PBEsol run on Mo4NbW [Cmmm, no. 65] finished: bulk modulus = 271 GPa
PBEsol+U run on GaVO4 (gallium vanadate) [Cmcm, no. 63] finished: bulk modulus = 103 GPa
BEEF-vdW run on Nb2TaTi [F-43m, no. 216] finished: bulk modulus = 161 GPa
PET-OMAD-S (machine-learned potential) run on BiS3Sc [P2_1/m, no. 11] finished: bulk modulus = 32 GPa
PBEsol run on N5Nb4V [P-6m2, no. 187] finished: bulk modulus = 337 GPa
HSE06 run on IrO2Pd [R-3m, no. 166] finished: bulk modulus = 215 GPa
r²SCAN run on Be2AsP7 [P1] finished: bulk modulus = 60 GPa
PET-MAD-S 1.6 (machine-learned potential) run on ordered TiSi0.75Ge0.25 [Cm, no. 8] finished: bulk modulus = 136 GPa
rigid-ion Morse (force field) run on CaZrO3 (calcium zirconium oxide) [R3c, no. 161] finished: bulk modulus = 184 GPa; vs observed: CaZrO3 (Pnma): bulk modulus 154 GPa
PET-OMAD-S (machine-learned potential) run on In2SbTe [P4/mmm] finished: bulk modulus = 49 GPa
PET-OMat-S (machine-learned potential) run on Au2Ti5V [P-4m2, no. 115] finished: bulk modulus = 141 GPa
PET-OMAD-S (machine-learned potential) run on Ag2ScSr [P4/mmm, no. 123] finished: bulk modulus = 50 GPa
PET-MAD-S 1.6 (machine-learned potential) run on Al4CaZn3 [P4/mmm, no. 123] finished: bulk modulus = 70 GPa
PBEsol run on Ta5W2 [R-3m, no. 166] finished: bulk modulus = 236 GPa
PBEsol run on ClFrI2K2 [Cm, no. 8] finished: bulk modulus = 12 GPa
MACE-MPA-0 (machine-learned potential) run on AlIn2Ir3Ru3Zr3 [Imm2, no. 44] finished: bulk modulus = 195 GPa
PBEsol run on ordered Ba1.5SrCa0.5SiCl2 [C2, no. 5] (remark: doubtful: it relaxed to a cell whose proportions differ from the given one's by over 8%) finished: bulk modulus = 24 GPa
PET-OMat-S (machine-learned potential) run on CuNb2Pt [I4/mmm, no. 139] finished: bulk modulus = 181 GPa
PBEsol run on Fe4Co2Al3Si3 [Imm2] finished: bulk modulus = 234 GPa
SevenNet-0 (machine-learned potential) run on Cr4Te5Se3 [R3] finished: bulk modulus = 46 GPa
r²SCAN run on CuPdSc2 [Fm-3m, no. 225] finished: bulk modulus = 107 GPa
PBEsol run on AlB3P2Sb2 [P3m1, no. 156] finished: bulk modulus = 106 GPa
PBEsol run on BeZn2CdS4 [P-42m] finished: bulk modulus = 78 GPa
EAM (force field) run on Mo3Ta2Ti [Cmm2, no. 35] finished: bulk modulus = 200 GPa